DFT results

Calculations on the (11-20) surface of Ti$_{6}$N$_{5}$ (titanium nitride) (space group P6$_{3}$/mcm) with r2SCAN yield a surface energy of 2.02 J/m².